{"compound": "gaseous tetraisopropoxotitanium (Ti(OiPr)4)", "system": "O atom (bonded to C and Ti; one of 4 alike), molecule in isolation", "method": "r2SCAN+rVV10", "bond length O-C [Å]": 1.41, "bond length O-Ti [Å]": 1.80}
{"compound": "ZrO₂:Cd (3.12 cat%) in the monoclinic P21/c phase with compensating V_O on 1.56% of sites", "system": "σ = 0, single SQS configuration, Zr₃₁CdO₆₃", "method": "r2SCAN+rVV10", "mean static permittivity (at fixed strain)": 19.6, "lowest principal static permittivity (at fixed strain)": 16.1, "middle principal static permittivity (at fixed strain)": 20.6, "highest principal static permittivity (at fixed strain)": 21.9}